DFT results

Calculations on PdPt4Au2 in Cmmm with HSE06 yield a calculated VBM–CBM gap of 0.00 eV. Calculations on Ba2AgO2Cl in R-3m with HSE06 yield a calculated VBM–CBM gap of 4.03 eV. With HSE06, we obtain for Na₃CmCl₆ in R3, No. 146 a calculated VBM–CBM gap of 6.23 eV. Calculations on K₂Ca₂C₃O₉ in R3, No. 146 with HSE06 yield a calculated VBM–CBM gap of 6.72 eV.